Calculated properties

LDA run on P21/c monoclinic phase of HfO2 with Al dopants on 6.25% of cation sites and Mo co-dopants on 3.12%, fully relaxed, single Hf29Al2MoO64 SQS (remark: not checked against measurements) finished: shortest lattice parameter of the pseudocubic cell = 5.025 Å, intermediate-length cell edge in the pseudocubic setting = 5.096 Å, largest pseudocubic lattice parameter = 5.219 Å
r2SCAN ΔSCF on HSE06 geometries run on Ga-terminated GaAs(001)/Al2O3 heterostructure, O atom (bonded to 2 Al at 1.82 to 1.91 Å and 1 Ga at 1.95 Å; 3.6 Å from the defect's centre; 1.2 Å into the amorphous Al2O3 from the interface) at a Ga dangling bond (backed by two As and one O) with added Cl (charge 0; 0.2 Å into the GaAs from the interface) in a stack (remark: atoms' shifts narrowly missed their lab check; one small model of the interface) finished: oxygen 1s binding energy minus its average over the interior of the amorphous Al2O3 lacking the defect = -0.71 eV
r2SCAN run on baddeleyite (ZrO2), Sc–Ti defect pair (Sc_{Zr}–Ti_{Zr}), in the q = -1 charge state finished: Bader charge of one O atom 4.2 Å from the defect center = -1.33 e
rev-vdW-DF2 run on bare θ-TaN(0001), ending in Ta, ordered monolayer of the amine C10H6F17N (R-NH2 → RNH2*, R = 1H,1H,2H,2H-perfluorodecyl), 3.84 molecules per nm², 2 per cell (remark: this kind of calculation missed its lab check; such tilts were far too large) finished: average tail tilt angle from the surface normal = 16.5 deg
PBEsol on HSE06 geometries run on amorphous SiO2 film on amorphous InGaZnO4, O vacancy with 2 N in place of 2 O beside it (charge 0; 1.0 Å into the amorphous InGaZnO4 from the interface; nearest its centre are In at 2.1 Å, In at 2.5 Å and N at 2.5 Å) in a stack (remark: atoms' shifts narrowly missed their lab check; one small model of the interface; includes a wider rearrangement of the stack) finished: initial-state shift in the 1s binding energy of one oxygen atom caused by the defect centered 3.3 Å away = -0.09 eV, initial-state shift in the 2p binding energy of one zinc atom caused by the defect centered 3.3 Å away = -0.33 eV, initial-state shift in the 2p binding energy of one zinc atom caused by the defect centered 3.4 Å away = -0.10 eV, initial-state shift in the 2p binding energy of one gallium atom caused by the defect centered 3.4 Å away = 0.17 eV, defect-induced initial-state O 1s binding-energy shift for one atom 3.8 Å from the defect center (lower-valued of 2 site types at that distance) = -0.77 eV, initial-state O 1s core-level shift (CLS) in binding energy due to the defect for a single atom at 3.8 Å from its centre (higher in value of 2 inequivalent sites there) = -0.23 eV
r2SCAN on r2SCAN+rVV10 geometries run on O_i at the 180° domain wall on (100) in o-phase Hf0.5Zr0.5O2 (space group 29, Pca2₁), tetragonal mode flipped across the wall, polar layers aligned, alternating cation planes along c, charge state -2, fractional position (0, 0, 0.5) in the non-polar parent cell, 1 defect per 51 Å² of wall, O passing through the cation plane as the wall moves (remark: not checked against measurements; the extra O can hold its layer partly reversed; the wall slides freely from some places; a well on the path isn't counted; uncorrected for its images' field, which can attract the wall) finished: highest overall energy barrier for domain-wall motion past the defect in the easier direction = 0.493 eV, maximum cumulative energy rise as the domain wall passes the defect, harder direction = 0.540 eV
PBEsol ΔSCF on HSE06+D3(BJ) geometries run on amorphous HfO2 on monolayer MoS2, S atom (bonded to 3 Hf at 2.48 to 3.02 Å; 0.6 Å from the defect's centre; 0.5 Å into the amorphous HfO2 from the interface) at an O vacancy (charge 0; 1.1 Å into the amorphous HfO2 from the interface) in a stack (remark: atoms' shifts narrowly missed their lab check; one small model of the interface; includes a wider rearrangement of the stack; atoms move off their sites; includes this model's interface dipole) finished: chemical shift of the S 2p line relative to its mean in defect-free monolayer MoS2 = -2.14 eV, initial-state part of the S 2p shift (relative to the mean line inside the monolayer MoS2 without the defect) = -2.57 eV, final-state (screening) part of the S 2p shift (relative to the mean line inside the monolayer MoS2 without the defect) = 0.43 eV
HSE06 on r2SCAN geometries run on amorphous In-Ga-Zn oxide (In:Ga:Zn = 1:4:1), O atom (bonded to 3 Ga; 3.72 Å from the defect) at interstitial H (charge +1; as a hydroxyl; nearest metals Zn at 2.5 Å, Ga at 2.5 Å, Ga at 2.6 Å, Zn at 2.6 Å and Ga at 2.7 Å) (remark: such values missed their lab check; a learned potential made the glass) finished: NQCC C_Q for ¹⁷O = 5.45 MHz
r2SCAN run on In-Ga-Zn oxide (amorphous, 2:1:2 metal atomic ratio), O atom (bonded to 1 In and 2 Zn; 3.45 Å from the defect) at interstitial H (charge +1; as a hydroxyl; nearest metals Zn at 2.5 Å, In at 2.6 Å, In at 2.7 Å, Zn at 2.9 Å and In at 3.1 Å) (remark: such values missed their lab check; a learned potential made the glass) finished: NQCC C_Q for ¹⁷O = 4.74 MHz, EFG asymmetry parameter η = 0.78
HSE06 run on Si2N2O (Cmc2_1), interstitial Au atom, at the energy minimum of the migration path (remark: not checked against measurements) finished: relaxation volume ΔV_rel of the +1 charge state, Fermi energy at the valence band edge = 1.3 Å³, relaxation volume in charge state +1 with the Fermi level at the conduction band minimum = 10.6 Å³
r2SCAN+rVV10 run on hexagonal wurtzite Al0.67Sc0.33N(0001) slab between the Ti-terminated (111) surfaces of two TiN electrodes shorted together, 8 cation planes thick, ordered alloy with zigzag chains of the rarer cation, rock-salt TiN strained to fit the film, abrupt single-domain model, polarized from bottom to top, with one N vacancy in the outermost layer at the top interface, one per 55 Å², neutral cell (remark: not checked against measurements; the electrode is strained by up to 5.6%) finished: uncorrected vacancy formation energy referenced to N2 at 0 K = 3.37 eV, number of electrons accepted from the defect by the atoms of the bottom electrode itself, from Bader charge analysis = 0.09, electron donation from the defect to the top electrode (TE) atoms by Bader partitioning = -0.22
binary-encounter-Bethe (BEB) theory on Hartree-Fock orbitals with an ωB97M-V threshold run on gaseous SiH(NHtBu)2, name: bis(tert-butylamido)hydridosilicon (remark: this method missed its lab check) finished: peak electron-impact TICS = 28.9 Å²